Q: What does DFT-PBEsol give for FeCo3Ni4 [Immm, #71] ((100) biaxial strain, ε∥ = +1.6%, ε⊥ = 0)?
A: The D(E) averaged from about 0.2 eV below to about 0.2 eV above EF is 1.123 states/eV per atom, the degree of spin polarisation around EF is -70.40 %, the largest atomic spin magnetic moment is 2.605 Bohr magnetons, the strain energy Es is 7.570 meV per atom and the average in-plane normal stress (+ tensile, − compressive) is 7.223 GPa.

Task: estimate the DFT (LDA) result for HfFe2In [P4/mmm, #123] (constrained to the TiFe2In lattice).
Answer: D(E) averaged from about 0.2 eV below to about 0.2 eV above EF 1.162 states/eV per atom, average Fermi velocity 1.877 10⁵ m/s, degree of spin polarisation around EF -49.63 %, largest atomic spin magnetic moment 0.359 Bohr magnetons, MAE (positive for easy axis) 0.026 meV per atom and magneto-crystalline anisotropy energy (MAE) per volume (positive values favour an easy axis) 0.317 MJ/m³

Task: estimate the rev-vdW-DF2 result for HfPtVS6 [P312, #149].
Answer: D(E) averaged from about 0.2 eV below to about 0.2 eV above EF 0.416 states/eV per atom, degree of spin polarisation around EF 99.84 % and largest atomic spin magnetic moment 1.076 Bohr magnetons

Q: What does HISS give for Fe4ZnGa3 [R-3m, #166] (-1.6% uniaxial strain parallel to [1-100])?
A: The D(E) averaged from about 0.2 eV below to about 0.2 eV above EF is 0.202 states/eV per atom, the degree of spin polarisation around EF is -19.37 % and the largest atomic spin magnetic moment is 2.730 Bohr magnetons.

Q: What does TPSS give for Nb2MoSi2 [P4/mbm, #127]?
A: The D(E) averaged from about 0.2 eV below to about 0.2 eV above EF is 0.607 states/eV per atom.

Q: What does SCAN give for LaFeCuAl5 [Imm2] (+6.75% shear strain between [001] and [010])?
A: The D(E) averaged from about 0.2 eV below to about 0.2 eV above EF is 0.482 states/eV per atom.

Task: estimate the DFT-HSE06 result for Mg4Pt2PdCu [R-3m, #166].
Answer: D(E) averaged from about 0.2 eV below to about 0.2 eV above EF 0.274 states/eV per atom

Q: What does SG4 give for Lu3Ru2Zn4 [C2/m, #12] (constrained to the La3Ru2Zn4 lattice)?
A: The D(E) averaged from about 0.2 eV below to about 0.2 eV above EF is 0.588 states/eV per atom.